First-principles data

With rev-vdW-DF2, we obtain for the band of the bend of NH bonded to C and two Cu (mixed with the skeletal bend at CH bonded to two C; skeletal bend at C bonded to two C and N; the 4th highest in wavenumber of 4 such; one mode per cell) at the reacting site after the step aniline → NHPh* + H* (aniline dissociates at a bond to H) on bare Cu(111) surface (A_cell = 0.9 nm²) (remark: not checked against measurements; the product may have lower forms) an infrared intensity I_⊥ (per cell, field perpendicular to the surface plane) of 0.0 km/mol.
Calculations on the band of the Ge-Si stretch of SiH2 bonded to Ge and Si (mixed with the rock of SiH2 bonded to Ge and Si; rock of SiH3 bonded to Si; 2 modes per cell) at the reacting site after the step Si2H6(g) → Si2H5* + H* (at neighbouring atoms of two dimers in one row (bare Si and bare Ge)) on bare Si(001)-2×1 (A_cell = 2.4 nm²) with GGA-PBEsol (remark: not checked against measurements; the product may have lower forms) yield an infrared intensity I_⊥ (per cell, field perpendicular to the surface plane) of 1.3 km/mol.
With rev-vdW-DF2, we obtain for the band of the O-H stretch of hydrogen-bonded OH bonded to Mo and Si (one mode per cell) at the reacting site before the step O-H* + O-MoCl4* → (O)2MoCl3* + HCl (earlier: MoCl5 binds at O-H and loses Cl as HCl) on amorphous SiO2 slab bearing 4.1 OH per square nanometer of surface (A_cell = 1.5 nm²) (remark: not checked against measurements; one small patch, and a learned potential made the glass) an infrared intensity I_⊥ (per cell, field perpendicular to the surface plane) of 2.5 km/mol.
Calculations on the band of the O-H stretch of hydrogen-bonded OH bonded to Ga (2 modes per cell) on hydroxylated (010)-oriented β-Ga2O3 surface with 5.8 × 10¹⁴ terminal and 5.8 × 10¹⁴ bridging OH per cm² (A_cell = 1.4 nm²) with r2SCAN+rVV10 (remark: not checked against measurements; noisy force constants) yield an infrared intensity I_⊥ (per cell, field perpendicular to the surface plane) of 24 km/mol.
Calculations on the band of the scissor of NH2 bonded to Si (one mode per cell) at the reacting site before the step N-HfCl3* + NH3 → N-HfCl2(NH2)* + HCl (earlier: HfCl4 binds at N-H and loses Cl as HCl) on β-Si3N4(0001) surface terminated with 6.0 NH2 and 6.0 NH per nm² (A_cell = 1.5 nm²) with rev-vdW-DF2 (remark: not checked against measurements) yield an infrared intensity I_⊥ (per cell, field perpendicular to the surface plane) of 18 km/mol.
Calculations on the band of the O-H stretch of OH bonded to two Ta (the higher in wavenumber of 2 such; one mode per cell) on amorphous Ta2O5 with 4.7 OH per nm² (1.3 nm² cell) with GGA-PBEsol (remark: not checked against measurements; one small patch, and a learned potential made the glass) yield an infrared intensity I_⊥ (per cell, field perpendicular to the surface plane) of 15 km/mol.
With GGA-PBEsol, we obtain for the band of the bend of GeH bonded to Ge and two Si (2 modes per cell) at the reacting site after the step Si-H* + MoO2Cl2 → Si-MoO2Cl* + HCl on Si0.5Ge0.5(100)-(2×1), with one H on each dimer atom (1.2 nm² cell) (remark: not checked against measurements; one random arrangement of the alloy; the product may have lower forms) an infrared intensity I_⊥ (per cell, field perpendicular to the surface plane) of 0.3 km/mol.
With GGA-PBEsol, we obtain for the band of the bend of OH bonded to two Al (the highest in wavenumber of 3 such; one mode per cell) at the reacting site before the step O-H* + SiCl4 → O-SiCl3* + HCl on hydroxylated α-Al2O3(0001) surface with 15.3 bridging OH groups per nm² (A_cell = 1.4 nm²) (remark: not checked against measurements; rough, from few k-points) an IR band intensity per simulation cell (sum over both field directions parallel to the surface) of 37 km/mol.
Calculations on the band of the symmetric C-H stretch of CH3 bonded to Si (3 modes per cell) at the reacting site after the step N-H* + SiMe3(NMe2) → N-SiMe3* + HNMe2 on AlN(10-10) with 1 ML NH2 atop surface Al and 1 ML H atop surface N (one per site) (A_cell = 0.9 nm²) with GGA-PBEsol (remark: not checked against measurements; the product may have lower forms) yield an infrared intensity I_⊥ (per cell, field perpendicular to the surface plane) of 3.0 km/mol.
Calculations on the band of the Ge-O stretch of O bonded to Ge and Hf (mixed with the Hf-O stretch of O bonded to Ge and Hf; one mode per cell) at the reacting site after the step O-H* + Hf(NEtMe)4 → O-Hf(NEtMe)3* + HNEtMe on Ge(100)-(2×1) surface made up of H–Ge–Ge–OH dimers with all OH groups on one side of the row (A_cell = 1.3 nm²) with GGA-PBEsol (remark: not checked against measurements; the product may have lower forms; rough, from few k-points) yield an IR band intensity per simulation cell (sum over both field directions parallel to the surface) of 260 km/mol.
Calculations on the band of the antisymmetric C-H stretch of CH3 bonded to C (2 modes per cell) at the reacting site after the step EtSH → SEt* + H* (EtSH dissociates at a bond to H) on bare Mo(110) (1.1 nm² cell) with rev-vdW-DF2 (remark: not checked against measurements; the product may have lower forms) yield an infrared intensity I_⊥ (per cell, field perpendicular to the surface plane) of 6.7 km/mol.
Calculations on the band of the Hf-O stretch of O bonded to Hf and three Mg (mixed with the skeletal bend at Mg bonded to six O; bend of OH bonded to three Mg; one mode per cell) at the reacting site after the step O-H* + HfCl4 → O-HfCl3* + HCl on hydroxylated MgO(111), with 13.1 bridging OH per nm² (A_cell = 0.9 nm²) with GGA-PBEsol (remark: not checked against measurements; the product may have lower forms) yield an infrared intensity I_⊥ (per cell, field perpendicular to the surface plane) of 42 km/mol.